formula & symmetry & functional & transverse acoustic velocity v_T in polycrystalline form [km/s] & Debye temperature derived from elastic moduli [K] \\
\hline
monoclinic ScGaInYN4 & No. 6 & DFT-r2SCAN & 2.984 & 406.7 \\